Simulation summary

## Ba2SrMoO6 [P21/c]
r²SCAN results
shear modulus: 37.3 GPa
Young's modulus: 101 GPa
Poisson ratio: 0.35
density: 5.83 g/cm³
hydrostatic bulk modulus: 111 GPa
universal anisotropy index: 0.85

## Sr5Al9 [R-3m, #166]
r²SCAN results
shear modulus: 34.5 GPa
Young's modulus: 82.7 GPa
Poisson ratio: 0.20
density: 3.20 g/cm³
hydrostatic bulk modulus: 46.0 GPa
universal anisotropy index: 0.25

## Mo3P [I-42m]
r²SCAN results
shear modulus: 107 GPa
Young's modulus: 284 GPa
Poisson ratio: 0.32
density: 9.16 g/cm³
hydrostatic bulk modulus: 270 GPa
universal anisotropy index: 0.12
experiment: density = 9.14 g/cm³ (tetragonal)

## Co4AsP3 [Pm, #6]
r²SCAN results
shear modulus: 107 GPa
Young's modulus: 271 GPa
Poisson ratio: 0.26
density: 7.10 g/cm³
hydrostatic bulk modulus: 187 GPa
universal anisotropy index: 0.12